Simulation summary

4H-carborundum [P6$_{3}$mc], Mg–O defect pair ($\mathrm{Mg_{Si}}$–$\mathrm{O_{i}}$), 4H polytype, charge +1, spin 1/2, on the quasi-cubic site of Si, about C1 symmetry, nucleus: Si with 4 C at 1.86 to 1.88 Å, 1.86 Å from the atom with the most spin, the lower in isotropic coupling's size of 2 such / PBEsol on HSE06 geometries (remark: the isotropic part lacks core polarization) / ²⁹Si isotropic hyperfine coupling constant: 16.2 MHz / anisotropic HF interaction constant b for ²⁹Si (defined by A∥ = a + 2b): 0.28 MHz
elemental silicon, Sn–Co defect pair ($\mathrm{Sn_{Si}}$–$\mathrm{Co_{i}}$), charge +1, spin 1, about C2v symmetry, nucleus: Si with 3 Si at 2.34 to 2.37 Å, 1 Co at 2.49 Å and 1 Sn at 2.57 Å, 2.49 Å from the atom with the most spin, mean of 2 alike / r²SCAN on HSE06 geometries (remark: the isotropic part lacks core polarization) / ²⁹Si isotropic hyperfine coupling constant: -12.6 MHz / anisotropic HF interaction constant b for ²⁹Si (defined by A∥ = a + 2b): 1.75 MHz